First-principles data

DFT (PBEsol) run on chalcopyrite CuInSe2, Al_In center, 1-in-8 replacement finished: substitution energy E_sub = -0.7 eV
PET-MAD-S 1.6 (machine-learned potential) run on Nb2C in P-3m1, N substituting for C, 1 in 9 finished: substitution energy E_sub = -1.1 eV
DFT (PBEsol) run on ordered W0.5Mo0.5O3 in P4cc, Ta_Mo center, 1-in-4 replacement (remark: doubtful: the cells may differ in a second way, such as a distortion that only some of them made, so their differences needn't come from the stated change) finished: substitution energy E_sub = -1.2 eV
MACE-MPA-0 (machine-learned potential) run on tetragonal HfO2, Nb_Hf center, 1-in-8 replacement finished: substitution energy E_sub = 2.8 eV
DFT (PBE) run on TiW3C2N2 in P3m1, P_C center (next to 6 W), 1-in-8 replacement (remark: doubtful: it includes the strain energy of another functional's geometry) finished: substitution energy E_sub = 2.2 eV
r²SCAN+D3(BJ) run on ThB2C in R-3m, P_B center, 1-in-12 replacement finished: substitution energy E_sub = 0.9 eV
DFT (PBE) run on half-Heusler ScPtSb, Zr_Sc center, 1-in-16 replacement (remark: doubtful: it includes the strain energy of another functional's geometry) finished: substitution energy E_sub = 1.2 eV
r2SCAN meta-GGA run on Ga4NAs2Sb in Pmm2, Pb_Ga center (next to 2 N), 1-in-16 replacement finished: substitution energy E_sub = 0.1 eV
r²SCAN+rVV10 run on trigonal Se, Sb_Se center, 1-in-27 replacement (remark: doubtful: it includes the strain energy of another functional's geometry) finished: substitution energy E_sub = -0.2 eV
PET-OMat-S (machine-learned potential) run on α2-Ti3Al, Fe_Al center, 1-in-6 replacement finished: substitution energy E_sub = 1.6 eV
DFT (PBE) run on NaCuAs in P63/mmc, Zr substituting for Na, 1 in 8 (remark: doubtful) finished: substitution energy E_sub = -1.8 eV
rev-vdW-DF2 run on TiMoS2Te2 in P-6m2, P_S center, 1-in-8 replacement finished: substitution energy E_sub = 1.1 eV
MACE-MPA-0 (machine-learned potential) run on α-Ge, P_Ge center, 1-in-32 replacement finished: substitution energy E_sub = 0.1 eV
DFT (PBEsol) run on CuPt-ordered Ga2PAs in R3m, S substituting for As, 1 in 7 (remark: doubtful) finished: substitution energy E_sub = 0.3 eV
PET-OMat-S (machine-learned potential) run on Ga7AsSb6 in Cm, P_Sb center (site 3 of 6), 1-in-18 replacement finished: substitution energy E_sub = -0.3 eV
PET-OMat-S (machine-learned potential) run on Mg2SnSiN4 in I-4, Al_Sn center, 1-in-4 replacement finished: substitution energy E_sub = -1.8 eV
PET-MAD-S 1.6 (machine-learned potential) run on HfTa3C4 in Pm-3m, P substituting for C (next to 2 Hf and 4 Ta), 1 in 16 finished: substitution energy E_sub = 1.5 eV
DFT-LDA run on CsMn2P2 in I4/mmm, Ba_Cs center, 1-in-5 replacement (remark: doubtful: it includes the strain energy of another functional's geometry) finished: substitution energy E_sub = -1.1 eV
DFT (PBE) run on YScAl4N6 in Cm, Ge_N center (site 2 of 4), 1-in-18 replacement (remark: doubtful: it includes the strain energy of another functional's geometry) finished: substitution energy E_sub = 6.5 eV
r2SCAN meta-GGA run on HfZrC in Pmn2_1, Na_Hf center, 1-in-8 replacement finished: substitution energy E_sub = 3.7 eV
PET-OMat-S (machine-learned potential) run on CuZn2GaS4 in I-42m, Si_Ga center, 1-in-4 replacement finished: substitution energy E_sub = 1.3 eV
DFT (PBEsol) run on Sc2AlN3 in Immm, Pb_Sc center, 1-in-10 replacement finished: substitution energy E_sub = 7.6 eV
DFT (PBE) run on CuAl in P-6m2, Pb_Cu center, 1-in-18 replacement (remark: doubtful) finished: substitution energy E_sub = 2.9 eV
DFT (PBE) run on Na2S in Pnma, Ca_Na center (3-fold site), 1-in-16 replacement (remark: doubtful: it includes the strain energy of another functional's geometry) finished: substitution energy E_sub = 0.0 eV
SevenNet-l3i5 (machine-learned potential) run on Mg3Zn5O8 in P3m1, Ga substituting for Zn (site 5 of 5), 1 in 15 finished: substitution energy E_sub = -0.3 eV
SevenNet-0 (machine-learned potential) run on Zr6CN3 in R3, Cl_N center (site 3 of 3), 1-in-12 replacement finished: substitution energy E_sub = 1.7 eV
DFT-LDA run on Mg5ZnO6 in Cmmm, Sb_Mg center (site 2 of 3), 1-in-10 replacement (remark: doubtful: it includes the strain energy of another functional's geometry) finished: substitution energy E_sub = 8.1 eV
r2SCAN meta-GGA run on WHfS2Te2 in P3m1, Bi_Te center (next to 3 W), 1-in-8 replacement (remark: doubtful: it includes the strain energy of another functional's geometry) finished: substitution energy E_sub = 1.2 eV
r2SCAN meta-GGA run on MnFe6Co in P4/mmm, Ir_Co center, 1-in-4 replacement (remark: doubtful: it includes the strain energy of another functional's geometry) finished: substitution energy E_sub = -0.2 eV
optB88-vdW run on WMoSSe3 in P3m1, Sb_Se center (site 2 of 3), 1-in-12 replacement (remark: doubtful: it includes the strain energy of another functional's geometry) finished: substitution energy E_sub = 2.3 eV
DFT (PBEsol) run on ordered Ga0.2Al0.8As in Cm, Si_As center (next to 3 Al and 1 Ga), 1-in-15 replacement finished: substitution energy E_sub = 1.9 eV
SevenNet-l3i5+D3(BJ) (machine-learned potential) run on InGaPAs in R3m, Te_As center (next to 4 Ga), 1-in-8 replacement finished: substitution energy E_sub = 0.1 eV